Calculated properties

## SiGe (P4122), (001) surface, 6.9 Å film, hydrogen-capped
optB86b-vdW results
E_vac − E_CBM: 3.65 eV

## SrBe2PAs (I4mm), (100) surface, 5.6 Å film
TASK results
remark: doubtful: the cells may differ in a second way, such as a distortion that only some of them made, so their differences needn't come from the stated change
E_vac − E_CBM: 3.08 eV